First-principles data

At the r2SCAN meta-GGA level, Li on Ga's site at the perfect basal screw dislocation in GaN in P63mc (Burgers vector 1/3⟨11-20⟩, line along ⟨11-20⟩, core structure: shuffle set, in the middle of a six-membered ring, one defect per 12.7 Å of line) shows a nearest-neighbor distance of Li at the dislocation core, charge state -2 of 1.95 Å, a Löwdin charge on Li at the dislocation core in charge state -2 of 0.80 e, a core-centre distance of the minimum-energy site, charge -2 of 2.0 Å and an excess Voronoi volume, in the undecorated dislocation core, of the lowest-energy site for defect charge -2 of 0.2 %.